DFT results

With PET-MAD-S 1.6+D3(BJ) (machine-learned potential), we obtain for a two-dimensional crystal of rhombohedral ZrSeHI (R3m) (1 layer) a formation enthalpy of -1.2 eV atom⁻¹.
Calculations on monoclinic Al5PSbAs3 (Cm) with SCAN (remark: doubtful: it includes the strain energy of another functional's geometry) yield a formation enthalpy of -0.5 eV atom⁻¹.
Calculations on Cd2Hg2SSe3 (P3m1) with MACE-MPA-0 (machine-learned potential) yield a formation enthalpy of -0.4 eV atom⁻¹.
Calculations on orthorhombic MgFe3O5 (Cmcm) with DFT (PBEsol) (remark: not the ground state; doubtful) yield a formation enthalpy of -1.5 eV atom⁻¹.